Simulation summary

Formula  Space group  Method  Remark  Result
YFe3Ni2  P6/mmm  PBE  -  largest local moment 2.41 μ_B; magnetic polarization J 1.06 T; abs(P(EF)) 49 %; min(E_non-FM) − EFM 14 meV per magnetic atom
Gd1 Lu1 S3  Cmcm, #63  r2SCAN+rVV10  -  largest local moment 6.97 μ_B; magnetic polarization J 0.74 T; min(E_non-FM) − EFM 0.0 meV per magnetic atom
Cs2 F5 Mn1  Cmc21, #36  r2SCAN+U+rVV10  the magnetic order is undecided  largest local moment 3.27 μ_B; magnetic polarization J 0.28 T; min(E_non-FM) − EFM 0.0 meV per magnetic atom
O4 Os1 Sc1  P2/c, #13  r²SCAN  -  largest local moment 1.20 μ_B; magnetic polarization J 0.00 T; min(E_non-FM) − EFM -141 meV per magnetic atom
Eu(OH)Cl·2H2O  P21  r2SCAN+rVV10  the magnetic order is undecided  largest local moment 6.74 μ_B; magnetic polarization J 0.71 T; min(E_non-FM) − EFM 0.0 meV per magnetic atom
K2TcCl6  P-3m1  r2SCAN+rVV10  -  largest local moment 2.04 μ_B; magnetic polarization J 0.00 T; min(E_non-FM) − EFM -16 meV per magnetic atom
Cs2 I4 Mn1  P21/m, #11  PBE  -  largest local moment 4.27 μ_B; magnetic polarization J 0.00 T; min(E_non-FM) − EFM -1 meV per magnetic atom
Cl6 Mg1 Ni2  Fdd2, #43  r2SCAN+U  -  largest local moment 1.69 μ_B; magnetic polarization J 0.25 T; min(E_non-FM) − EFM 2 meV per magnetic atom
As4 Mn3 Rb2 Sn1  Cm, #8  r2SCAN+rVV10  -  largest local moment 3.99 μ_B; magnetic polarization J 0.00 T; min(E_non-FM) − EFM -335.8 meV per magnetic atom
Li3Mn2ZnAs3  P3m1  r2SCAN+rVV10  -  largest local moment 4.13 μ_B; magnetic polarization J 0.00 T; min(E_non-FM) − EFM -166 meV per magnetic atom
RbNiO2  Cmcm  r²SCAN  the magnetic order is undecided  largest local moment 0.64 μ_B; magnetic polarization J 0.00 T; abs(P(EF)) 0.0 %; min(E_non-FM) − EFM -0.4 meV per magnetic atom
Li1 Mg2 Mn1 O4  Cmce, #64  PBE  -  largest local moment 3.21 μ_B; magnetic polarization J 0.00 T; min(E_non-FM) − EFM 0.0 meV per magnetic atom
CrTh2VS6  P21/c  r²SCAN  -  largest local moment 3.22 μ_B; magnetic polarization J 0.00 T; min(E_non-FM) − EFM -13 meV per magnetic atom
RbFe2Te3  Cmcm  r2SCAN+rVV10  -  largest local moment 3.20 μ_B; magnetic polarization J 0.00 T; min(E_non-FM) − EFM -315 meV per magnetic atom
Au1 Gd1 Ni4  F-43m, #216  r²SCAN  -  largest local moment 7.10 μ_B; magnetic polarization J 0.77 T; abs(P(EF)) 74 %
Fe1 H3 O3  Cc, #9  r2SCAN+U+rVV10  -  largest local moment 4.01 μ_B; magnetic polarization J 0.00 T; min(E_non-FM) − EFM -152 meV per magnetic atom